DFT results

With r²SCAN+rVV10, we obtain for tetragonal SrPbMgMoO6 (No. 82) (remark: doubtful: the cell and its end members may not have kept one structure) an energy of mixing from Sr2MgMoO6 and Pb2MgMoO6 in the I4/m structure of -0.899 meV/atom.